According to r²SCAN, Cl at a vacancy of Cu near Cu on Al's site in CuAl [#12] (replacing one 2d Al atom, cell with β = 125°) (remark: not checked against measurements) has a formation energy relative to that of off-center Cl on Al's site, at the 2d Al site of -0.16 eV.